[PBEsol on HSE06 geometries] Si (silicon), (H_{i}–Vac_{Si}) defect complex, charge -1, spin 1, about C3v symmetry, nucleus: Si with 3 Si at 2.34 to 2.37 Å, with the most spin, mean of 3 alike (remark: the ground state is unsure): spin density integrated over the atom's Voronoi cell = 0.291 electrons
[DD-PBE0 on HSE06 geometries] beta-silicon nitride [P63/m], Pt_{i} center, charge -1, spin 1/2, about C3h symmetry, nucleus: Si with 4 N at 1.73 to 1.74 Å, 6.06 Å from the atom with the most spin, mean of 6 alike (remark: this charge is never the stable one): spin density integrated over the atom's Voronoi cell = 0.000 electrons
[r2SCAN on HSE06 geometries] 4H-silicon carbide, Mn_{Si} center, 4H polytype, charge -1, spin 2, on the quasi-cubic site of Si, about Cs symmetry, nucleus: Si with 4 C at 1.87 to 1.91 Å, 3.1 Å from the atom with the most spin, mean of 3 alike: spin density integrated over the atom's Voronoi cell = 0.021 electrons
[HSE06 hybrid DFT] monoclinic hafnium oxide, (Vac_{O}–Sn_{Hf}) defect complex, charge -1, spin 1/2, on the O site with 3 Hf at a mean 2.08 Å, about C1 symmetry, nucleus: Hf with 6 O at 2.03 to 2.19 Å, 3.4 Å from the atom with the most spin: spin density integrated over the atom's Voronoi cell = 0.100 electrons, s-projected spin magnetization within the atom's PAW sphere = 0.002 electrons, PAW-sphere p spin population of the atom = 0.004 electrons, d-orbital spin population in the atom's PAW sphere = 0.042 electrons
[PBEsol on HSE06 geometries] α-quartz silica, (P_{Si}–Mg_{Si}) defect complex, charge 0, spin 1/2, about C1 symmetry, nucleus: Si with 4 O at 1.58 to 1.64 Å, 4.02 Å from the atom with the most spin (remark: HSE06, which gave the structure, may spread the hole too far): spin density integrated over the atom's Voronoi cell = 0.001 electrons